Calculated properties

amorphous In-Ga-Zn oxide (In:Ga:Zn = 2:1:2), O atom (bonded to 2 In and 1 Zn at 1.91 to 2.22 Å), defect-free, quenched sample 1
functional: r²SCAN
remark: such values missed their lab check; a learned potential made the glass
¹⁷O quadrupolar coupling constant C_Q: 3.12 MHz
electric-field-gradient (EFG) asymmetry η: 0.64

InGaZnO₄ (amorphous, low density, 5.53 g/cm³), O atom (bonded to 1 Ga and 2 Zn at 1.85 to 1.97 Å), no defects, quench #3
functional: HSE06 on r2SCAN geometries
remark: such values missed their lab check; a learned potential made the glass
¹⁷O quadrupolar coupling constant C_Q: 4.98 MHz

amorphous In-Ga-Zn oxide (In:Ga:Zn = 1:1:2), O atom (bonded to 1 Ga and 2 Zn; 3.46 Å from the defect) at interstitial H (charge +1; as a hydroxyl; nearest metals Zn at 2.3 Å, Ga at 2.4 Å, Ga at 2.7 Å, Zn at 2.9 Å and Zn at 3.1 Å)
functional: r²SCAN
remark: such values missed their lab check; a learned potential made the glass; includes a lasting rearrangement of the glass; the sign means little, as η is near 1
¹⁷O quadrupolar coupling constant C_Q: -3.18 MHz
electric-field-gradient (EFG) asymmetry η: 0.91

amorphous In-Zn oxide (In:Zn = 1:2), O atom (bonded to 2 In and 1 Zn at 1.90 to 2.17 Å), defect-free, quenched sample 2
functional: r²SCAN
remark: such values missed their lab check; a learned potential made the glass
¹⁷O quadrupolar coupling constant C_Q: 4.51 MHz
electric-field-gradient (EFG) asymmetry η: 0.26

In-Ga-Zn oxide (amorphous, 4:2:3 metal atomic ratio), O atom (bonded to 2 In, 1 Ga and 1 Zn; to 2 In and 1 Zn without the defect; 3.08 Å from the defect) at an O vacancy (charge +2; the missing O was bonded to 4 In; nearest metals In at 2.3 Å, In at 2.3 Å, In at 2.6 Å, In at 2.6 Å and In at 3.3 Å)
functional: r²SCAN
remark: such values missed their lab check; a learned potential made the glass
¹⁷O quadrupolar coupling constant C_Q: 2.05 MHz
electric-field-gradient (EFG) asymmetry η: 0.86

In-Ga-Zn oxide (amorphous, 5:1:3 metal atomic ratio), O atom (bonded to 3 In and 1 Zn at 2.02 to 2.20 Å), no defects, quench #3
functional: LAK on r2SCAN geometries
remark: such values missed their lab check; a learned potential made the glass
¹⁷O quadrupolar coupling constant C_Q: 2.64 MHz

amorphous In-Ga-O with In:Ga = 1:2, O atom (bonded to 1 In and 2 Ga at 1.80 to 2.13 Å), no defects, quench #2
functional: r²SCAN
remark: such values missed their lab check; a learned potential made the glass
¹⁷O quadrupolar coupling constant C_Q: 5.93 MHz
electric-field-gradient (EFG) asymmetry η: 0.62

In-Ga-Zn oxide (amorphous, 5:1:6 metal atomic ratio), O atom (bonded to 1 In and 2 Zn; to 2 In and 2 Zn without the defect; 3.02 Å from the defect) at an O vacancy holding two H (charge +2; as one H on metal and a hydroxyl; the missing O was bonded to 1 In, 1 Ga and 1 Zn; nearest metals Zn at 1.7 Å, Ga at 2.0 Å, In at 2.8 Å, Zn at 3.3 Å and Zn at 3.3 Å)
functional: r²SCAN
remark: such values missed their lab check; a learned potential made the glass
¹⁷O quadrupolar coupling constant C_Q: 3.70 MHz
electric-field-gradient (EFG) asymmetry η: 0.41

In-Ga-Zn oxide (amorphous, 10:1:1 metal atomic ratio), O atom (bonded to 3 In at 2.08 to 2.15 Å), no defects, quench #1
functional: r²SCAN
remark: such values missed their lab check; a learned potential made the glass
¹⁷O quadrupolar coupling constant C_Q: 3.49 MHz
electric-field-gradient (EFG) asymmetry η: 0.27

non-crystalline Ga₂O₃, O atom (bonded to 3 Ga at 1.83 to 1.88 Å), no defects, quench #4
functional: r²SCAN
remark: such values missed their lab check; a learned potential made the glass
¹⁷O quadrupolar coupling constant C_Q: 6.26 MHz
electric-field-gradient (EFG) asymmetry η: 0.31

amorphous Ga-Zn-O with Ga:Zn = 5:1, O atom (bonded to 2 Ga and 1 Zn; 3.42 Å from the defect) at interstitial H (charge -1; as a hydroxyl; nearest metals Ga at 2.4 Å, Ga at 2.6 Å, Ga at 2.6 Å, Ga at 2.8 Å and Zn at 2.8 Å)
functional: LAK on r2SCAN geometries
remark: such values missed their lab check; a learned potential made the glass; it may ionize in a larger cell; metals trap two of the electrons, and in HSE06 such forms are almost never as stable as charge +1; includes a lasting rearrangement of the glass
¹⁷O quadrupolar coupling constant C_Q: 4.75 MHz

In-Ga-Zn oxide (amorphous, 2:1:1 metal atomic ratio), O atom (bonded to 1 In and 2 Ga; 2.33 Å from the defect) at an O vacancy holding one H (charge -1; as H on metal; the missing O was bonded to 3 In and 1 Ga; nearest metals In at 1.8 Å, In at 2.4 Å, Ga at 2.6 Å, In at 3.5 Å and In at 3.6 Å)
functional: LAK on r2SCAN geometries
remark: such values missed their lab check; a learned potential made the glass; it may ionize in a larger cell; metals trap two of the electrons, and in HSE06 such forms are almost never as stable as charge +1; includes a lasting rearrangement of the glass
¹⁷O quadrupolar coupling constant C_Q: 3.05 MHz

In-Ga-Zn oxide (amorphous, 1:2:1 metal atomic ratio), O atom (bonded to 2 In and 2 Ga; 3.13 Å from the defect) at an O vacancy holding one H (charge -1; as H on metal; the missing O was bonded to 2 In and 1 Ga; nearest metals Ga at 1.6 Å, In at 1.9 Å, In at 2.3 Å, In at 3.2 Å and Zn at 3.3 Å)
functional: LAK on r2SCAN geometries
remark: such values missed their lab check; a learned potential made the glass; metals trap two of the electrons, and in HSE06 such forms are almost never as stable as charge +1; the sign means little, as η is near 1
¹⁷O quadrupolar coupling constant C_Q: -1.46 MHz

In-Ga-Zn oxide (amorphous, 2:2:1 metal atomic ratio), O atom (bonded to 1 In, 2 Ga and 1 Zn at 1.90 to 2.13 Å), no defects, quench #8
functional: LAK on r2SCAN geometries
remark: such values missed their lab check; a learned potential made the glass
¹⁷O quadrupolar coupling constant C_Q: 2.09 MHz

amorphous In-Ga oxide (In:Ga = 2:1), O atom (bonded to 1 In and 2 Ga; to 1 In and 3 Ga without the defect; 3.92 Å from the defect) at an O vacancy holding one H (charge -1; as H on metal; the missing O was bonded to 2 In and 1 Ga; nearest metals In at 1.4 Å, In at 1.9 Å, Ga at 2.2 Å, In at 3.4 Å and In at 3.4 Å)
functional: r²SCAN
remark: such values missed their lab check; a learned potential made the glass; metals trap two of the electrons, and in HSE06 such forms are almost never as stable as charge +1; the sign means little, as η is near 1
¹⁷O quadrupolar coupling constant C_Q: 3.19 MHz
electric-field-gradient (EFG) asymmetry η: 0.99

In-Ga-Zn oxide (amorphous, 1:3:2 metal atomic ratio), O atom (bonded to 1 Ga and 2 Zn at 1.81 to 1.92 Å), no defects, quench #5
functional: r2SCAN with semicore states
remark: such values missed their lab check; a learned potential made the glass
¹⁷O quadrupolar coupling constant C_Q: 3.78 MHz